When Ge₄SSe₂Te in Pm (ε_[001] = +3%, uniaxial) is calculated with DFT (LDA), the CBM effective mass is 0.25 m_0.
When AlGaP₂ in R3m (lattice fixed to that of GaAlAs₂) is calculated with DFT-PBEsol, the CBM effective mass is 0.10 m_0.
When InMn₂NaS₄ in I4̄2m is calculated with optB88-vdW, the CBM effective mass is 1.70 m_0.
We ran PBE+D3(BJ) on CdB2I8 in P-3m1 and found that its CBM effective mass is 0.70 m_0.
We ran WC on Cs₂FeGaS₄ in C2 (remark: doubtful) and found that its CBM effective mass is 3.68 m_0.
When CaF2 in Fm-3m (-0.5% biaxial strain in the (001) plane) is calculated with DFT-PBEsol, the CBM effective mass is 0.54 m_0.
When cubic F₃RbZn ((111) in-plane biaxial strain of +1.5%, no out-of-plane cell relaxation) is calculated with WC+SOC, the CBM effective mass is 0.41 m_0.
We ran DFT (LDA) on AgCl₂Cu in P3m1 ((0001) in-plane biaxial strain of +3.6%, no out-of-plane cell relaxation) (remark: doubtful: the gap is so narrow that the bands may be inverted) and found that its CBM effective mass is 0.16 m_0.
We ran DFT-PBEsol on LaLiO₇V₂ in I4̄m2 (+3% [110] uniaxial strain, lateral dimensions fixed) (remark: doubtful: the gap is so narrow that the bands may be inverted) and found that its CBM effective mass is 0.42 m_0.
We ran DFT-PBEsol on AlS₆Sr₂Ta in C2/m and found that its CBM effective mass is 0.42 m_0.
We ran DFT-r2SCAN on LaScO3 in P3m1 and found that its CBM effective mass is 1.03 m_0.
When GeO₈Sn₃ in Cmmm (ε_[001] = -1%, uniaxial) is calculated with DFT-PBE, the CBM effective mass is 0.17 m_0.
We ran DFT-PBE on O₂Si in Cc (ε_[010] = +2%, uniaxial) and found that its CBM effective mass is 0.56 m_0. In experiments on O2Si (amorphous), the electron mass is 0.5 m_e (film, tunnelling effective mass, thermally grown thin oxide, Fowler-Nordheim tunnelling).
We ran DFT-PBEsol on Br₆Cs₃Lu in Fm3̄m (at 0.5 GPa) and found that its CBM effective mass is 0.37 m_0.
We ran DFT-PBEsol on Al3AsSb2 in Cm and found that its CBM effective mass is 0.10 m_0.
When Mo₂SeTe₃ in P3̄m1 (P3̄m1-type order, 20% pairs of dissimilar atoms) is calculated with rev-vdW-DF2 (remark: doubtful), the CBM effective mass is 0.76 m_0.